DFT results

1. Sm₄(HO₂)(SeO₄)₄(OH)₃·4H₂O (P1): derived from HSE06, and from the study of self-trapping (r2SCAN+rVV10, with the carrier's self-interaction removed), with any spin-orbit correction (remark: 4f levels left out) calculated band gap, with any spin-orbit shift, less the depth of the self-trapped hole's level 1.61 eV
2. K2SrCu2Ge2Se6 (C2): r2SCAN+rVV10 calculated band gap 1.58 eV